DFT results

LaAu3As2 (P-1) was studied in GGA-PBEsol, where its bulk modulus B equals 80 GPa.
Within r²SCAN, FePtNi2 (I-4m2) is found to have a bulk modulus B of 214 GPa.
Within MACE-MPA-0 (machine-learned potential), Ga6Al2N7P (P3m1) is found to have a bulk modulus B of 140 GPa.
Within Stillinger-Weber (force field), Hg3Se2Te (Cc) is found to have a bulk modulus B of 48 GPa.
Within PET-MAD-S 1.6 (machine-learned potential), Pb7S6Te (R-3m) is found to have a bulk modulus B of 53 GPa.
Within PET-MAD-S 1.6+D3(BJ) (machine-learned potential), Hf2PtSe4Te2 (Cm) (remark: doubtful: the cell is unstable against strain in DFT) is found to have a bulk modulus B of 33 GPa.
Within GGA-PBEsol, WCo2Ni (I-4m2) is found to have a bulk modulus B of 288 GPa.
CaTlInPbBr6 (R3) was studied in r²SCAN, where its bulk modulus B equals 20 GPa.